Compound & System & Method & Remark & Result \\
\hline
Si$_3$Ge (P-4m2) doped with tellurium to 3.8×10²⁰ cm⁻³ (3.12% of the germanium sites) & ordered alloy, periodically repeated neutral dopants, lattice constants fixed at the undoped r2SCAN values, no SOC & HSE06 on r2SCAN geometries & this method missed its lab check; the sampled k-points may miss some valleys & optical effective mass (undoped host with as many electrons in jellium) 0.429 m_e; unscreened plasma energy (undoped host with as many electrons in jellium) 1.56 eV \\
4H-SiC (P63mc) with Bi on 1.56% of the C sites (7.6×10²⁰ cm⁻³) & periodic array of neutral dopants, site beside 4 Si (hexagonal), at the undoped r2SCAN lattice, site symmetry 3m, no spin-orbit coupling & r²SCAN & the same calculation in HSE06 missed its lab check; another form is close in energy, and other methods may prefer it & optical effective mass (undoped host with as many electrons in rigid bands) 0.420 m_e; unscreened plasma energy (undoped host with as many electrons in rigid bands) 1.57 eV \\
chlorine-doped cubic SrTiO$_3$ (space group Pm-3m), 1.23% O-site substitution, 6.2×10²⁰ cm⁻³ & periodic neutral impurities, r2SCAN lattice of the undoped host, spin-orbit coupling neglected & r²SCAN & the same calculation in HSE06 missed its lab check; forms that distort the whole host were lower & optical effective mass (undoped host with as many electrons in rigid bands) 0.714 m_e; unscreened plasma energy (undoped host with as many electrons in rigid bands) 1.10 eV \\
hexagonal 2H-MoTe$_2$ (P63/mmc) with Mo sites 2% occupied by Nb (2.6×10²⁰ dopants/cm³) & bulk layered material, ordered neutral dopants, lattice constants fixed at pristine r2SCAN+rVV10 values, SOC neglected & r2SCAN on r2SCAN+rVV10 geometries & the same calculation in HSE06 missed its lab check; the sampled k-points may miss some valleys & optical effective mass (undoped host with as many holes in jellium) 1.31 m_e; unscreened plasma energy (undoped host with as many holes in jellium) 0.523 eV \\
GaAlAs$_2$ (P-4m2) doped with silicon to 6.8×10²⁰ cm⁻³ (6.25% of the aluminum sites) & ordered alloy, periodically repeated neutral dopants, lattice constants fixed at the undoped r2SCAN values, no SOC & TASK on r2SCAN geometries & the same calculation in HSE06 missed its lab check; the sampled k-points may miss some valleys & optical effective mass (undoped host with as many electrons in jellium) 0.337 m_e; unscreened plasma energy (undoped host with as many electrons in jellium) 1.67 eV \\
AlP (F-43m) with Sn on 1.56% of the Al sites (3.8×10²⁰ cm⁻³) & periodic array of neutral dopants, at the undoped r2SCAN lattice, no spin-orbit coupling & HSE06 on r2SCAN geometries & this method missed its lab check & optical effective mass (undoped host with as many electrons in rigid bands) 0.375 m_e; unscreened plasma energy (undoped host with as many electrons in rigid bands) 1.18 eV \\
heavily doped AlP (F-43m) with 1.56% substitution of Al by Ge ([Ge] = 3.8×10²⁰ cm⁻³) & periodic neutral impurities, r2SCAN lattice of the undoped host, spin-orbit coupling neglected & LAK on r2SCAN geometries & the same calculation in HSE06 missed its lab check; dopant states pin the Fermi level, so the carrier count is an estimate & optical effective mass (undoped host with as many electrons in rigid bands) 0.381 m_e; unscreened plasma energy (undoped host with as many electrons in rigid bands) 0.703 eV \\
InAlP$_2$ (P-4m2) doped with magnesium to 6.8×10²⁰ cm⁻³ (6.25% of the aluminum sites) & ordered alloy, periodically repeated neutral dopants, lattice constants fixed at the undoped r2SCAN values, no SOC & r²SCAN & the same calculation in HSE06 missed its lab check & optical effective mass (undoped host with as many holes in rigid bands) 0.661 m_e; unscreened plasma energy (undoped host with as many holes in rigid bands) 1.19 eV \\